Computed values

We ran r²SCAN+rVV10 on the (010) surface of ZrNiGe (Pnma) (7.7 Å film) and found that its work function Φ is 4.3 eV.